Computed values

With r²SCAN, we obtain for Sc₂GaAs (space group #63) a phonon-limited resistivity at room temperature along the most conductive direction (r2SCAN, with any spin-orbit correction) of 24.23 uOhm cm.
With r²SCAN, we obtain for LaNiC₂ (lanthanum nickel carbide) (space group #38) a phonon-limited resistivity at room temperature along the most conductive direction (r2SCAN, with any spin-orbit correction) of 59.50 uOhm cm.
With r²SCAN, we obtain for TiP-type zirconium monoarsenide a phonon-limited resistivity at room temperature along the most conductive direction (r2SCAN, with any spin-orbit correction) of 31.87 uOhm cm.
Calculations on Ba₃LaO₄ (space group #12) with r²SCAN yield a phonon-limited resistivity at room temperature along the most conductive direction (r2SCAN, with any spin-orbit correction) of 30.73 uOhm cm.
With r²SCAN, we obtain for Ca2Al3Ge (space group Cm) (spin-orbit: if heavy) a phonon-limited resistivity at room temperature along the most conductive direction (r2SCAN, with any spin-orbit correction) of 37.77 uOhm cm, a r2SCAN electrical resistivity anisotropy ratio (max/min, including any SOC correction) of 1.70, a phonon contribution to the resistivity at 77 K from Ziman's formula with the r2SCAN functional and any spin-orbit coupling (SOC) correction of 7.27 uOhm cm, a relative increase in electron-phonon resistivity with temperature at room temperature in r²SCAN (spin-orbit correction included, if any) of 0.365 % per K, an electron transport relaxation time τ_tr at room temperature (Drude model, r2SCAN, incl. any SOC correction) of 8.3 fs and a ħω_p (r2SCAN, incl. any SOC correction) of 3.56 eV.
With r²SCAN, we obtain for Sc₄N₃ (space group #166) a phonon-limited resistivity at room temperature along the most conductive direction (r2SCAN, with any spin-orbit correction) of 16.69 uOhm cm.
With r²SCAN, we obtain for V₃B₄ (space group #71) a phonon-limited resistivity at room temperature along the most conductive direction (r2SCAN, with any spin-orbit correction) of 8.72 uOhm cm.
With r²SCAN, we obtain for Ca2ZnSi (space group Amm2) (spin-orbit: if heavy) a phonon-limited resistivity at room temperature along the most conductive direction (r2SCAN, with any spin-orbit correction) of 27.86 uOhm cm, a r2SCAN electrical resistivity anisotropy ratio (max/min, including any SOC correction) of 1.88, a phonon contribution to the resistivity at 77 K from Ziman's formula with the r2SCAN functional and any spin-orbit coupling (SOC) correction of 5.24 uOhm cm, a relative increase in electron-phonon resistivity with temperature at room temperature in r²SCAN (spin-orbit correction included, if any) of 0.364 % per K, an electron transport relaxation time τ_tr at room temperature (Drude model, r2SCAN, incl. any SOC correction) of 18.1 fs and a ħω_p (r2SCAN, incl. any SOC correction) of 2.79 eV.
Calculations on Zr2InC MAX phase (space group P63/mmc) with r²SCAN yield a phonon-limited resistivity at room temperature along the most conductive direction (r2SCAN, with any spin-orbit correction) of 11.04 uOhm cm.
Calculations on NiBe₂ (space group #70) with r²SCAN yield a phonon-limited resistivity at room temperature along the most conductive direction (r2SCAN, with any spin-orbit correction) of 8.24 uOhm cm.
Calculations on alpha-V₃S with r²SCAN yield a phonon-limited resistivity at room temperature along the most conductive direction (r2SCAN, with any spin-orbit correction) of 126.85 uOhm cm.
With r²SCAN, we obtain for V₄GaC₃ (space group #194) a phonon-limited resistivity at room temperature along the most conductive direction (r2SCAN, with any spin-orbit correction) of 25.18 uOhm cm.
Calculations on Ti₂AlN (space group #194) (spin-orbit: if heavy) with r²SCAN yield a phonon-limited resistivity at room temperature along the most conductive direction (r2SCAN, with any spin-orbit correction) of 15.90 uOhm cm, a r2SCAN electrical resistivity anisotropy ratio (max/min, including any SOC correction) of 1.51, an electron-phonon resistivity at 77 K in the Ziman approximation of 0.95 uOhm cm, a relative increase in electron-phonon resistivity with temperature at room temperature in r²SCAN (spin-orbit correction included, if any) of 0.456 % per K, an electron transport relaxation time τ_tr at room temperature (Drude model, r2SCAN, incl. any SOC correction) of 17.6 fs and a ħω_p (r2SCAN, incl. any SOC correction) of 3.94 eV.
Calculations on Ti₄CN₃ (space group #166) with r²SCAN yield a phonon-limited resistivity at room temperature along the most conductive direction (r2SCAN, with any spin-orbit correction) of 17.25 uOhm cm.
Calculations on Sm4Ni3Rh (space group Pmm2) with r²SCAN yield a phonon-limited resistivity at room temperature along the most conductive direction (r2SCAN, with any spin-orbit correction) of 28.94 uOhm cm.
With r²SCAN, we obtain for La₄N₃F (space group #221) (spin-orbit: if heavy) a phonon-limited resistivity at room temperature along the most conductive direction (r2SCAN, with any spin-orbit correction) of 39.57 uOhm cm, a r2SCAN electrical resistivity anisotropy ratio (max/min, including any SOC correction) of 1.00, a phonon contribution to the resistivity at 77 K from Ziman's formula with the r2SCAN functional and any spin-orbit coupling (SOC) correction of 4.50 uOhm cm, a relative increase in electron-phonon resistivity with temperature at room temperature in r²SCAN (spin-orbit correction included, if any) of 0.387 % per K, an electron transport relaxation time τ_tr at room temperature (Drude model, r2SCAN, incl. any SOC correction) of 6.2 fs and a ħω_p (r2SCAN, incl. any SOC correction) of 4.46 eV.